indium gallium oxide (amorphous, 1 In per 1 Ga), Ga atom (bonded to 5 O; 3.78 Å from the defect) at an O vacancy (charge 0; the missing O was bonded to 1 In and 2 Ga; nearest metals Ga at 1.5 Å, Ga at 1.6 Å, In at 2.3 Å, In at 3.5 Å and Ga at 3.6 Å) by LAK on r2SCAN geometries (remark: such values missed their lab check; a learned potential made the glass; includes a lasting rearrangement of the glass) -> ⁷¹Ga quadrupole coupling constant (C_Q) 13.3 MHz